[r²SCAN+rVV10] layered hexagonal (held flat) GaN with Zn on 16.7% of the cation sites and Sn on 16.7% of the cation sites, stress-free, one quasi-random Ga32Zn8Sn8N48 cell: effective coordination number of Ga = 3.5, mean bond length of Ga = 1.946 Å, effective coordination number of Zn = 3.3, mean bond length of Zn = 2.001 Å, effective coordination number of Sn = 4.4, mean bond length of Sn = 2.086 Å
[r²SCAN+rVV10] wurtzite-structure GaN containing 16.7 at.% calcium and 16.7 at.% zirconium relative to total cations, (0001) film, +2% epitaxial strain, one Ga32Ca8Zr8N48 SQS supercell: effective coordination number of Ga = 3.9, mean bond length of Ga = 1.977 Å, effective coordination number of Ca = 4.1, mean bond length of Ca = 2.313 Å, effective coordination number of Zr = 4.0, mean bond length of Zr = 2.082 Å